When hexagonal La₃NiInS₇ (space group P6₃) is calculated with r2SCAN, the net spin moment is 0.00 Bohr magnetons per atom.

We ran r2SCAN on the (2-1-13) surface of AlHf3N5 (space group P-31m) (remark: may be polar) and found that its E_surf is 1.34 J m-2.

When SnP (space group I4mm) is calculated with r2SCAN, the net spin moment is 0.00 Bohr magnetons per atom.

We ran HSE06 on orthorhombic MgV₂O₃ (space group Immm) and found that its volume per atom is 9.7 Å³/atom.

When tetragonal Be₂BPN₄ (space group I-42m) is calculated with r2SCAN, the volumetric mass density is 3.35 g cm⁻³, the decomposition energy ΔE_d (compound minus competing phases) is 76 meV/atom and the cohesive energy (E_coh) is 5.69 eV per atom.

We ran r²SCAN+rVV10 on rhombohedral CaPbTe₂ (space group R-3m) and found that its computed E_gap is 1.87 eV.

We ran r2SCAN on Ti3Ga2N2 (space group I4/mmm) and found that its net spin moment is 0.00 Bohr magnetons per atom.

When spinel cadmium gallium oxide is calculated with a fit to the RPA's screening (on r²SCAN's bands), the range-separation parameter μ is 1.43 Å⁻¹.

We ran HSE06 on monoclinic Ag₂In₂SiS₆ (space group Cc) and found that its computed minimum direct energy gap is 2.09 eV and its computed E_g^SOC is 2.09 eV. Experiment gives Ag2In2SiS6 (Cc) an optical gap of 2.06 eV (single crystal, 200 K) and an optical gap of 2.0 eV (single crystal, 300 K, at fixed absorption level 300 cm-1, optical transmission).

We ran r2SCAN on the (100) orthorhombic Bi₂Ge₂S₅ surface (space group Pnma) and found that its E_surf is 0.16 J m-2.

We ran r²SCAN+rVV10 on tetragonal LiIn₅Se₄S₄ (space group P-42m) and found that its bulk modulus is 34 GPa.

When orthorhombic Li₂BaSrP₂ (space group Pnnm) is calculated with HSE06, the computed E_gap is 1.88 eV.